First-principles data

## Ti(0001) whose terrace holds 0.8 Cl atoms per nm², etch step *TiCl3 + *Cl → TiCl4(g) (the Ti is an adatom, and takes Cl from the terrace), periodic surface cell, 1.19 nm² in area
r2SCAN+rVV10 results
remark: r2SCAN+rVV10's magnetism here may be an artefact
ZPE correction to the reaction energy with products fully separated: -0.02 eV

## amorphous In-Ga-Zn oxide (In:Ga:Zn = 10:1:1), In atom (neighbours O at 2.09, 2.17, 2.19, 2.21, 2.25 and 2.30 Å; nearest metal In at 3.12 Å; 2.39 Å from the defect) at interstitial H (charge +1; as a hydroxyl; nearest metals In at 2.4 Å, In at 2.6 Å, In at 2.7 Å, In at 2.8 Å and In at 3.1 Å)
r2SCAN ΔSCF results
remark: not checked against measurements; a learned potential made the glass; without the cell's charged background, about 0.2 eV higher per unit of positive charge
In 3d core-level binding energy shift relative to the In average in the defect-free film: 0.25 eV

## the aqueous half-reaction [Cu(C6H12NO4)(H2O)2]⁺ + e⁻ ⇌ [Cu(C6H12NO4)(H2O)] + H2O, ligand, in any protonation state: bicinate
ωB97M-V/SMD//B3LYP-D4 with no outer waters and a literature proton hydration energy results
remark: this method missed its lab check; the method's mean absolute error on like measurements is 0.49 V
standard potential E° vs. SHE: 0.04 V

## surface reaction N₂H₄(ads) → NH₂NH(ads) + H(ads) on Cp-covered Rh(111) (1.9 Cp nm⁻²), slab area 1.57 × 10⁻¹⁴ cm² per cell
optB88-vdW//rev-vdW-DF2 results
remark: the same calculation in rev-vdW-DF2 missed its lab check on clean surfaces' barriers
activation energy (E_a) relative to the adsorbed reactant state: 0.87 eV
reverse barrier referenced to the products adsorbed separately: 1.17 eV

## Mo3Si (Pm-3n), S migration by the interstitial mechanism, under 1 bar each of H2S and H2, as if the solution stayed dilute and no compound formed
PBEsol + harmonic transition-state theory on rescaled r2SCAN geometries and vibrations results
remark: not checked against measurements
log₁₀ of the permeability Φ (atoms m⁻¹ s⁻¹) at 100 °C: -58.7
log₁₀ of the permeability Φ (atoms m⁻¹ s⁻¹) at 400 °C: -23.5
log₁₀ of the permeability Φ (atoms m⁻¹ s⁻¹) at 800 °C: -7.1

## a-InGaZnO₄ (cooling rate 3 K/ps), O atom (bonded to 2 In and 1 Ga; to 2 In, 1 Ga and 1 Zn without the defect; 2.74 Å from the defect) at an O vacancy with one H 2.3 Å away (charge -1; as H on metal; the missing O was bonded to 2 In and 1 Ga; the metals nearest to the vacant site are Ga at 1.4 Å, In at 1.8 Å, In at 2.2 Å, Ga at 3.3 Å and Zn at 3.5 Å)
LAK on r2SCAN geometries results
remark: such values missed their lab check; a learned potential made the glass; metals trap two of the electrons, and in HSE06 such forms are almost never as stable as charge +1
C_Q(¹⁷O): 3.72 MHz

## amorphous In2O3, O atom (of a hydroxyl; neighbours In at 2.20 Å (which has 6 O), In at 2.26 Å (3 O), In at 2.44 Å (6 O); H at 0.973 Å; 0.97 Å from the defect) at interstitial H (charge -1; as a hydroxyl; nearest metals In at 2.6 Å, In at 2.7 Å, In at 2.8 Å, In at 3.5 Å and In at 3.6 Å)
HSE06 on r2SCAN geometries results
remark: such values missed their lab check; a learned potential made the glass; the structure isn't a minimum in HSE06; it may ionize in a larger cell; metals trap two of the electrons, and in HSE06 such forms are almost never as stable as charge +1; includes a lasting rearrangement of the glass
C_Q(¹⁷O): -5.89 MHz
asymmetry η_Q of the quadrupole coupling tensor: 0.44

## fluorinated β-Ga₂O₃(010) with 11.6×10¹⁴ F/cm², reaction Ga* + F* + NH3(g) → Ga(NH2)* + HF(g) at a top Ga atom (originally bonded to 3 F and 2 O), periodic surface cell, 1.37 nm² in area
rev-vdW-DF2//r2SCAN+rVV10 results
remark: not checked against measurements; the surface is metastable, as it has a lower form
ligand-uptake reaction energy: -0.53 eV

## InP(100)-(2×2), ending in P dimers with one H each, etch step *PH + HCl(g) → Cl (on 2 In) + *PH-H (HCl splitting its H-Cl bond), 1.39 nm² cell
HSE06-D3(BJ)//r2SCAN+rVV10 results
remark: not checked against measurements
binding energy of the reactant on the surface before reaction (negative if bound): -0.44 eV
ΔE_rxn (separated reactants → product): -0.95 eV

## initially bare Ag(111), after adsorbing 10.4 F per nm², reaction HF(g) → F(surface) + 1/2 H2(g), 0.86 nm² cell
rev-vdW-DF2//r2SCAN+rVV10 results
remark: r2SCAN+rVV10 missed its lab check; a rebuilt layer, which a real surface needn't reach
integral reaction energy at this coverage, averaged from zero coverage: 0.44 eV

## a-InGaZnO (In:Ga:Zn = 5:1:3), O atom (bonded to 1 In, 1 Ga and 1 Zn at 1.88 to 2.14 Å), defect-free quenched configuration #5
HSE06 on r2SCAN geometries results
remark: such values missed their lab check; a learned potential made the glass
C_Q(¹⁷O): 3.71 MHz

## cubic gallium(III) arsenide, Ruᵢ defect, spin state with total moment 1 μB for defect charge +1 and 2 μB for defect charge 0
HISS results
remark: from an extrapolated curve; such barriers missed their lab check, and real ones can be far lower
classical thermal barrier for hole capture from the 1D configuration-coordinate model, starting charge state 0: 0.30 eV

## Hf(NMe2)4 adsorbed on GaN(10-10), with one OH on each top Ga and one H on each top N, molecular adsorption, coverage 1.01 nm⁻²
HSE06-D3//r2SCAN+rVV10 results
remark: not checked against measurements; at best metastable, as a reacted form is lower in r2SCAN+rVV10
adsorption energy (negative if bound): -1.48 eV

## O at an interstitial site in amorphous In-Ga oxide (In:Ga = 3:1 at. ratio), where, in charge state 0, a peroxide bond joins an O lying 2.11 and 2.13 Å from two In atoms to an O lying 2.12 Å from In and 2.14 Å from Ga
HSE06 (relaxed in HSE06) results
remark: a learned potential made the glass; not checked against measurements, and a related check on crystals missed; one site in one model; includes a lasting rearrangement of the glass
effective correlation energy U: -0.43 eV

## GaAlSb2 (P-4m2), P on Sb's site, an ordered alloy
r2SCAN+rVV10 with HSE06 band edges results
only thermodynamically stable charge state: 0.00 e

## clean RuAl(110) surface, ordered monolayer of the thiol C12H26S (R-SH → RS* + ½ H2, R = dodecyl), Γ = 3.99 molecules nm⁻², 1/cell
rev-vdW-DF2 results
remark: this kind of calculation missed its lab check; r2SCAN+rVV10's magnetism here may be an artefact
ML thickness (top atom of uncoated substrate to top atom of film, leaving out H): 12.9 angstrom

## bare m-HfO₂(-111) surface, Cl atom (bonded to Si; one of 3 alike) of intact adsorbed Si2Cl6, areal coverage of 0.76 per square nanometer
HSE06 ΔSCF on r2SCAN+rVV10 geometries results
remark: its lab check passed, but had no case like this; at best metastable, as a reacted form is lower
Cl 2p3/2 binding energy (referenced to the vacuum level of the adsorbate-free surface, calibrated to one measured line): 204.77 eV

## bare Mo(110), Cl atom (bonded to Al, and to Mo of the surface) of intact adsorbed AlMeCl2, coverage 0.89 per nm²
PBEsol ΔSCF on r2SCAN+rVV10 geometries results
remark: not checked against measurements; at best metastable, as a reacted form is lower
core-level Cl 2p3/2 binding-energy shift (relative to Cl bonded to Al in gaseous AlMeCl2, after adding the adsorbate-free surface's work function): -2.22 eV

## Co (P63/mmc), in tension along [2-1-10], other stresses relaxed
DFT-PBEsol results
transverse strain perpendicular to the loading direction and to [0001] at 8.8% tensile strain: -3.9 %
transverse strain perpendicular to the loading direction and to [0001] at 10% tensile strain: -4.6 %

## wurtzite ZnO (P63mc), Ag on Zn's site next to Li on Zn's site, charge -1, spin 1/2, about Cs symmetry, nucleus: O with 2 Zn at 1.92 Å, 1 Ag at 2.02 Å and 1 Li at 2.09 Å, 2.02 Å from the atom with the most spin
hybrid DFT (HSE06) results
integrated p spin density inside the atomic PAW sphere: 0.218 electrons

## elementary step NH₂NH* + * → NH₂N* + H* on Ir(100)
rev-vdW-DF2 results
remark: this method missed its lab check
activation energy (E_a) relative to the adsorbed reactant state: 1.11 eV

## a-InZnO (In:Zn = 1:5), O atom (bonded to 4 Zn; 3.43 Å from the defect) at interstitial H (charge -1; as H on metal; nearest metals Zn at 1.7 Å, Zn at 1.7 Å, Zn at 1.7 Å, Zn at 3.3 Å and Zn at 3.4 Å)
LAK on r2SCAN geometries results
remark: such values missed their lab check; a learned potential made the glass; usually not the lowest form at this charge
C_Q(¹⁷O): -4.40 MHz

## a-InGaZnO (In:Ga:Zn = 3:2:1), O atom (bonded to 1 In, 1 Ga and 2 Zn; 3.59 Å from the defect) at an O vacancy holding two H (charge 0; as two H on metals; the missing O was bonded to 3 In and 1 Ga; nearest metals In at 2.1 Å, Ga at 2.2 Å, In at 2.4 Å, In at 2.4 Å and Ga at 3.7 Å)
DFT (r2SCAN) results
remark: not checked against measurements; a learned potential made the glass; with the core hole its sign may differ
O 1s binding energy shift in the initial-state approximation, relative to the O mean in the pristine film: -0.12 eV
initial-state ΔBE(O 1s) vs. the same atom without the defect: 0.02 eV

## magnesia (MgO) (Fm-3m), Ti_Mg-F_O complex, lowest formation energy configuration for each q
DFT (r2SCAN) results
remark: not checked against measurements
(+/0) defect level above the top of the valence band: 5.32 eV
pressure coefficient of ε(+1/0) − E_V: 18 meV/GPa
rate of change with pressure of E_C − E_T for the (+1/0) level: 43 meV/GPa